First-principles data

Formula  Space group  Case  Method  Remark  Result
TiNiSi₄  R-3m  -  DFT-HSE06  -  mean density of states in a window of roughly ±0.2 eV centred on EF 0.261 states/eV per atom; G_VRH 83.13 GPa; Young's modulus (Voigt–Reuss–Hill average) 209.8 GPa; second-order elastic constant C11 239.4 GPa; second-order elastic constant C12 118.0 GPa; second-order elastic constant C13 73.03 GPa
Sc₄PdNi₂Cu  R-3m  [0001]–[1-100] shear strain: +1.5%  DFT-r2SCAN  -  mean density of states in a window of roughly ±0.2 eV centred on EF 0.622 states/eV per atom; E(ε) − E(0) 0.570 meV/atom; shear stress component 0.724 GPa
Zr₄CN₂O  P2/m  -  revTPSS  -  mean density of states in a window of roughly ±0.2 eV centred on EF 0.296 states/eV per atom
Y₃Fe₂Zn  P4/mmm  -  DFT-r2SCAN  -  mean density of states in a window of roughly ±0.2 eV centred on EF 0.946 states/eV per atom; spin polarization near EF -27.23 %; highest spin magnetic moment among all atomic sites 2.779 μ_B
NbVN₂  Imm2  [001] axis strained by +2.4%, remaining dimensions unchanged  vdW-DF-cx  -  mean density of states in a window of roughly ±0.2 eV centred on EF 0.160 states/eV per atom; mean Fermi velocity ⟨vF⟩ 2.621 10⁵ m/s
Na₃AgTe  P6₃/m  -  optB88-vdW  doubtful  mean density of states in a window of roughly ±0.2 eV centred on EF 0.205 states/eV per atom
ordered In₀.₅Ga₀.₅BP₂  Amm2  -  vdW-DF-C09  -  mean density of states in a window of roughly ±0.2 eV centred on EF 0.017 states/eV per atom
MgY3O  Pm-3m  -  vdW-DF3-opt2  -  mean density of states in a window of roughly ±0.2 eV centred on EF 0.658 states/eV per atom; G_VRH 49.65 GPa; Young's modulus (Voigt–Reuss–Hill average) 121.4 GPa; second-order elastic constant C11 132.4 GPa; second-order elastic constant C12 42.96 GPa; second-order elastic constant C44 53.22 GPa
HfZr₂MoN₄  P3m1  -  DFT-PBEsol  -  mean density of states in a window of roughly ±0.2 eV centred on EF 0.558 states/eV per atom
RuRh₄Al₅  P4/mmm  -  DFT-r2SCAN  -  mean density of states in a window of roughly ±0.2 eV centred on EF 0.221 states/eV per atom
HfTiMoNi  P4mm  -  vdW-DF3-opt2  -  mean density of states in a window of roughly ±0.2 eV centred on EF 0.871 states/eV per atom
Ti₃AlC  Pm-3m  [110] axis strained by +2.25%, remaining dimensions unchanged  DFT-HSE06  -  mean density of states in a window of roughly ±0.2 eV centred on EF 0.450 states/eV per atom; E(ε) − E(0) 6.807 meV/atom; uniaxial stress σ (positive in tension) 6.589 GPa
Ga₅Si  P-62m  -  AM05  -  mean density of states in a window of roughly ±0.2 eV centred on EF 0.412 states/eV per atom
ReFePd  P3m1  using the ReFeNi cell parameters  DFT-HSE06  doubtful: a control may not isolate what it is meant to, or may not be quite as described  mean density of states in a window of roughly ±0.2 eV centred on EF 0.626 states/eV per atom; mean Fermi velocity ⟨vF⟩ 5.393 10⁵ m/s
ScCd₂  P6/mmm  using the ScZn₂ cell parameters  DFT-HSE06  -  mean density of states in a window of roughly ±0.2 eV centred on EF 0.443 states/eV per atom; mean Fermi velocity ⟨vF⟩ 6.518 10⁵ m/s
AuAgZnIn  F-43m  -  PBEsol+SOC  -  mean density of states in a window of roughly ±0.2 eV centred on EF 0.215 states/eV per atom; mean Fermi velocity ⟨vF⟩ 13.07 10⁵ m/s
Pt₂Al₃  I4/mmm  using the Co₂Al₃ cell parameters  DFT-PBEsol  -  mean density of states in a window of roughly ±0.2 eV centred on EF 0.202 states/eV per atom
Zr4GaN2S  P-6m2  -  AM05  -  mean density of states in a window of roughly ±0.2 eV centred on EF 0.384 states/eV per atom
BaPdInSi₂  I4mm  -  DFT-r2SCAN  -  mean density of states in a window of roughly ±0.2 eV centred on EF 0.324 states/eV per atom; direction-averaged ωp 4.202 eV; ħω_p,ab 4.118 eV; c-axis Drude plasma frequency 4.365 eV; product of resistivity and electron mean free path, averaged over directions 21.14 10⁻¹⁶ Ω m²; ρλ figure of merit for basal-plane transport 21.87 10⁻¹⁶ Ω m²
AuBe  P2₁3  -  DFT-r2SCAN  doubtful: the k-mesh, or the interpolation on it, may be too coarse  mean density of states in a window of roughly ±0.2 eV centred on EF 0.226 states/eV per atom
MgZnIn  F-43m  -  DFT-r2SCAN  -  mean density of states in a window of roughly ±0.2 eV centred on EF 0.323 states/eV per atom; mean Fermi velocity ⟨vF⟩ 11.12 10⁵ m/s; direction-averaged ωp 7.266 eV; product of resistivity and electron mean free path, averaged over directions 11.27 10⁻¹⁶ Ω m²
Au₅Ag  P-62m  [0001]–[11-20] shear strain: +2.25%  DFT-r2SCAN  -  mean density of states in a window of roughly ±0.2 eV centred on EF 0.268 states/eV per atom; E(ε) − E(0) 0.562 meV/atom; shear stress component 0.442 GPa
CoInSi  P2₁/m  ε_biax = +1% in the (010) plane  DFT (LDA)  -  mean density of states in a window of roughly ±0.2 eV centred on EF 0.542 states/eV per atom
Ti₃TaN  Pm-3m  -  N12  -  mean density of states in a window of roughly ±0.2 eV centred on EF 0.578 states/eV per atom; G_VRH 86.63 GPa; Young's modulus (Voigt–Reuss–Hill average) 225.3 GPa; second-order elastic constant C11 280.2 GPa; second-order elastic constant C12 141.8 GPa; second-order elastic constant C44 100.7 GPa